We ran r²SCAN+rVV10 on the band of the antisymmetric Si-O stretch of O bonded to two Si (one mode per cell) at the reacting site before the step O-SiMe3* + ZnEt2 → O-ZnEt* + SiMe3Et (earlier: SiMe3(NMe2) binds at O-H and loses NMe2 as HNMe2) on Q³ α-cristobalite SiO₂(101) surface (4.9 SiOH nm⁻²) (1.6 nm² cell) (remark: not checked against measurements) and found that its infrared intensity (per cell, field normal to the surface) is 320 km/mol.